DFT results

Within DFT (r2SCAN), boron at the Σ17 (410)[001] symmetric tilt boundary in face-centered cubic copper (A = 0.79 nm² per solute) (remark: not checked against measurements) is found to have a free-surface segregation energy, ΔE$_{seg}$^FS, relative to interstitial solute in bulk Cu, for the lowest-energy site on either fracture surface (negative = segregation favored) of -1.08 eV.